DFT results

[r2SCAN meta-GGA] CuAl2 (space group No. 140), free-standing 1.1 nm thick (100) film, 11 atomic planes thick, aluminum outermost on each side, initially 1.09 Å from the aluminum plane beneath, conduction along [010] at 300 K (remark: not checked against measurements): conductance per unit width in the ballistic limit = 11.6 G₀/nm, ballistic conductance per unit cross-sectional area = 0.821 ×10¹⁵ S/m², ballistic conductance per unit area normalised by its bulk value = 0.884, σ/σ_bulk in the constant relaxation time approximation with τ = τ_bulk = 0.807
[RPBE on rescaled r2SCAN geometries] ZrN (space group No. 225), free-standing 0.65 nm thick (110) film, [1-10] transport, 4 ML slab, 300 K (remark: not checked against measurements; functionals differ widely on its moments): Sharvin conductance per width G_Sh/W at a Fermi-level offset of -0.2 eV = 4.98 G₀/nm, Sharvin conductance per width G_Sh/W at a Fermi-level offset of -0.1 eV = 5.24 G₀/nm, Sharvin conductance per width G_Sh/W at a Fermi-level offset of +0.1 eV = 7.61 G₀/nm, Sharvin conductance per width G_Sh/W at a Fermi-level offset of +0.2 eV = 8.49 G₀/nm
[PBEsol on rescaled r2SCAN geometries] NiAl (space group No. 221), free-standing 0.61 nm thick (110) film, slab of 3 atomic layers, ordered F adlayer (8.6 atoms/nm²) on the top surface, 300 K, transport along [001] (remark: not checked against measurements): conductance per unit width in the ballistic limit = 6.72 G₀/nm, ballistic conductance per unit cross-sectional area = 0.857 ×10¹⁵ S/m², ballistic conductance per unit area normalised by its bulk value = 0.862, σ/σ_bulk in the constant relaxation time approximation with τ = τ_bulk = 0.498, G_bal/G_bal,clean along the same crystal direction = 0.715
[PBEsol on rescaled r2SCAN geometries] Ta (space group No. 229), free-standing 0.67 nm thick (111) film, [1-21] transport, 7 ML slab, 300 K (remark: not checked against measurements; functionals differ widely on its moments): conductance per unit width in the ballistic limit = 5.81 G₀/nm, ballistic conductance per unit cross-sectional area = 0.679 ×10¹⁵ S/m², ballistic conductance per unit area normalised by its bulk value = 0.376, σ/σ_bulk in the constant relaxation time approximation with τ = τ_bulk = 0.178
[r2SCAN meta-GGA] MoSi2 (space group No. 139), free-standing 0.68 nm thick (110) film, [1-1-1] transport, 3 ML slab, 300 K (remark: not checked against measurements): Sharvin conductance per width G_Sh/W at a Fermi-level offset of -0.2 eV = 6.02 G₀/nm, Sharvin conductance per width G_Sh/W at a Fermi-level offset of -0.1 eV = 5.62 G₀/nm, Sharvin conductance per width G_Sh/W at a Fermi-level offset of +0.1 eV = 4.40 G₀/nm, Sharvin conductance per width G_Sh/W at a Fermi-level offset of +0.2 eV = 3.83 G₀/nm
[RPBE on rescaled r2SCAN geometries] Mo (space group Im-3m), free-standing 1.12 nm thick (110) film, 5 atomic layers, with 7.1 F atoms/nm² adsorbed in an ordered layer on the top face, 300 K, current along [1-1-1] (remark: not checked against measurements): conductance per unit width in the ballistic limit = 15.0 G₀/nm, ballistic conductance per unit cross-sectional area = 1.04 ×10¹⁵ S/m², ballistic conductance per unit area normalised by its bulk value = 0.851, σ/σ_bulk in the constant relaxation time approximation with τ = τ_bulk = 0.588, G_bal/G_bal,clean along the same crystal direction = 0.765
[RPBE on rescaled r2SCAN geometries] IrAl (space group No. 221), free-standing 1.06 nm thick (110) film, slab of 5 atomic layers, ordered O adlayer (7.9 atoms/nm²) on the top surface, 300 K, transport along [1-10] (remark: not checked against measurements): Sharvin conductance per width G_Sh/W at a Fermi-level offset of -0.2 eV = 3.90 G₀/nm, Sharvin conductance per width G_Sh/W at a Fermi-level offset of -0.1 eV = 4.01 G₀/nm, Sharvin conductance per width G_Sh/W at a Fermi-level offset of +0.1 eV = 3.92 G₀/nm, Sharvin conductance per width G_Sh/W at a Fermi-level offset of +0.2 eV = 3.84 G₀/nm
[PBEsol + non-self-consistent spin-orbit coupling on rescaled r2SCAN geometries] TaN (space group No. 187), free-standing 1.88 nm thick (0001) film, 13 atomic layers, Ta-terminated on both sides, T = 300 K, transport along [1-100] (remark: not checked against measurements; functionals differ widely on its moments): Sharvin conductance per width G_Sh/W at a Fermi-level offset of -0.2 eV = 10.1 G₀/nm, Sharvin conductance per width G_Sh/W at a Fermi-level offset of -0.1 eV = 9.26 G₀/nm, Sharvin conductance per width G_Sh/W at a Fermi-level offset of +0.1 eV = 6.84 G₀/nm, Sharvin conductance per width G_Sh/W at a Fermi-level offset of +0.2 eV = 5.67 G₀/nm
[PBEsol on rescaled r2SCAN geometries] WC (space group No. 187), free-standing 4.97 nm thick (0001) film, 35 atomic layers, W-terminated on both sides, T = 300 K, transport along [1-100] (remark: not checked against measurements): conductance per unit width in the ballistic limit = 20.8 G₀/nm, ballistic conductance per unit cross-sectional area = 0.325 ×10¹⁵ S/m², ballistic conductance per unit area normalised by its bulk value = 1.07, σ/σ_bulk in the constant relaxation time approximation with τ = τ_bulk = 1.08
[PBEsol on rescaled r2SCAN geometries] Mo3Si (space group No. 223), free-standing 0.67 nm thick (100) film, 5-layer slab, Mo/Si-terminated on both sides, transport along the lower-conductivity in-plane <100> direction at 300 K (remark: not checked against measurements): Sharvin conductance per width G_Sh/W at a Fermi-level offset of -0.2 eV = 6.53 G₀/nm, Sharvin conductance per width G_Sh/W at a Fermi-level offset of -0.1 eV = 7.04 G₀/nm, Sharvin conductance per width G_Sh/W at a Fermi-level offset of +0.1 eV = 7.19 G₀/nm, Sharvin conductance per width G_Sh/W at a Fermi-level offset of +0.2 eV = 7.78 G₀/nm
[r2SCAN meta-GGA] Rh (space group Fm-3m), free-standing 1.1 nm thick (111) film, 5 atomic layers, with 8 O atoms/nm² adsorbed in an ordered layer on the top face, 300 K, current along [10-1] (remark: not checked against measurements; magnetic here, unlike the bulk, perhaps spuriously; functionals differ widely on its moments): Sharvin conductance per width G_Sh/W at a Fermi-level offset of -0.2 eV = 22.8 G₀/nm, Sharvin conductance per width G_Sh/W at a Fermi-level offset of -0.1 eV = 22.1 G₀/nm, Sharvin conductance per width G_Sh/W at a Fermi-level offset of +0.1 eV = 20.6 G₀/nm, Sharvin conductance per width G_Sh/W at a Fermi-level offset of +0.2 eV = 19.1 G₀/nm
[RPBE on rescaled PBEsol geometries] Co (space group No. 194), free-standing 0.2 nm thick (0001) film, 1 ML, T = 300 K, I ∥ [1-100] (remark: not checked against measurements): conductance per unit width in the ballistic limit = 7.69 G₀/nm, ballistic conductance per unit cross-sectional area = 2.94 ×10¹⁵ S/m², ballistic conductance per unit area normalised by its bulk value = 2.84, σ/σ_bulk in the constant relaxation time approximation with τ = τ_bulk = 2.98, relative contribution of the majority spin channel to the total ballistic conductance = 21 %